DFT results

1. unsupported (111) nanosheet comprising 2 cationic layers of m-Hf<sub>0.5</sub>Zr<sub>0.5</sub>O<sub>2</sub> (P21/c), interleaved Hf and Zr atomic planes, adsorbate-free: one-shot HSE06 on r2SCAN+rVV10 orbitals and geometries (remark: not checked against measurements; the k-mesh can miss a band edge) electron affinity measured from the bulk E<sub>C</sub> to the mean of the two surface vacuum levels 2.55 eV
2. a free-standing (-111) film of 2 cation layers cut from monoclinic (P21/c) HfO2, bare: HSE06 on r2SCAN+rVV10 geometries (remark: not checked against measurements; the k-mesh can miss a band edge) electron affinity measured from the bulk E<sub>C</sub> to the mean of the two surface vacuum levels 2.14 eV